First-principles data

formula	space group	case	theory	remark	result
orthorhombic NiGe	Pnma	-2% biaxial strain in the (001) plane	HSE06 hybrid DFT	without LO-TO splitting	highest zone-center phonon frequency 289 cm⁻¹
rhombohedral Pb7STe6	No. 166	-	MACE-MPA-0 (machine-learned potential)	-	formation energy -0.4 eV per atom